| Crystal | Symmetry | Method | Largest Pockels coefficient [pm/V] | Largest n3r [pm/V] | Largest n3r over the permittivity along the field [pm/V] |
|---|---|---|---|---|---|
| InNb3(PO4)6 | R3 | r2SCAN | 2.33 | 13.2 | 1.24 |
| monoclinic GaAsO₃ | Cm, #8 | r2SCAN | 3.58 | 26.5 | 3.02 |
| monoclinic LaYO₃ | C2, #5 | r2SCAN | 0.49 | 3.79 | 0.25 |
| InGaN2 | I-42d | r2SCAN | 1.85 | 34.1 | 2.84 |
| Nd2(C3H2O6)3·6H2O | R32 | r²SCAN and r²SCAN+rVV10 | 1.24 | 4.60 | 0.91 |
| ZnGeTeO6 | P312 | r2SCAN | 0.63 | 5.14 | 0.40 |
| hexagonal Y₂AgCuO₄ | P6̄m2, #187 | r2SCAN | 0.45 | 4.69 | 0.42 |
| monoclinic ordered Mg₀.₅Cd₀.₅Te | Cm, #8 | r²SCAN and r²SCAN+rVV10 | 4.34 | 64.6 | 7.45 |